First-principles data

With r2SCAN+rVV10, we obtain for monoclinic La₆RhSe₃S₂ in C2/m a mean Bader atomic volume of lanthanum of 22.9 Å³, a mean Bader atomic volume of rhodium of 31.9 Å³, a mean Bader atomic volume of selenium of 32.6 Å³ and a mean Bader atomic volume of sulfur of 28.4 Å³.

Calculations on rhombohedral Ca₂CdOsO₆ in R3 with r2SCAN yield an Os atomic magnetic moment μ(Os) of 0.90 μ_B.